We ran DFT-LDA on Dy-substituted m-phase Hf$_{0.5}$Zr$_{0.5}$O$_{2}$ (P21/c) with a Dy cation fraction of 18.8% and a compensating O-vacancy fraction of 4.69% (unstressed, disorder represented by a single Hf$_{13}$Zr$_{13}$Dy$_{6}$O$_{61}$ quasirandom cell) (remark: not checked against measurements; the polar phase is strongly distorted; a more distorted form of the stress-free polar phase is lower) and found that its energy relative to the polar orthorhombic Pca2_1 phase is -5.2 meV per formula unit.
When the reaction SiH2Cl* → SiH2* + Cl* (decomposition of an adsorbed fragment; the group's Cl moves to a surface Si atom that is three or more bonds from its site, and its Si atom bonds to a surface Si atom that is two bonds from its site) at the two atoms of one dimer (Si-SiH2Cl and Si-Cl) on otherwise clean Si(001)-2×1 (2.36 nm² cell) is calculated with HSE06-D3(BJ)//r2SCAN+rVV10 (remark: not checked against measurements), the reaction energy to the product at the most stable site found is -0.80 eV.
We ran r2SCAN+rVV10 on the reaction H(g) → H(surface) on H/NiAl(110) with 1.1 H atoms nm⁻² adsorbed on the originally clean surface (surface unit cell of 0.92 nm²) (remark: this method missed its lab check) and found that its mean energy of reaction for building up this coverage from zero is -2.77 eV.
When YRh2Si2 (I4/mmm) ((110) top surface, current in that plane and perpendicular to [1-10], single crystal with fully diffuse surfaces) is calculated with r2SCAN + a Boltzmann size-effect model (remark: not checked against measurements; its bulk resistivity comes from a calculation that missed its lab check), the resistivity of a 5 nm wide square wire at 295 K is 29.0 μΩ cm, the resistivity of a 10 nm wide square wire at 295 K is 20.2 μΩ cm and the resistivity of a 20 nm wide square wire at 295 K is 15.9 μΩ cm.